When the gas-phase dissociative ionization e⁻ + LaHCl2 → LaCl2 + H⁺ + 2 e⁻ is calculated with PBE0-D3(BJ)//ωB97X-D3(BJ) (remark: not checked against measurements), the 0 K thermochemical threshold energy is 16.41 eV. When NH3 adsorbed on bare InP(110) (coverage 0.68 per nm², intact) is calculated with r2SCAN+rVV10 (remark: this method missed its lab check), the E_ad (negative values indicate attraction to the surface) is -1.27 eV.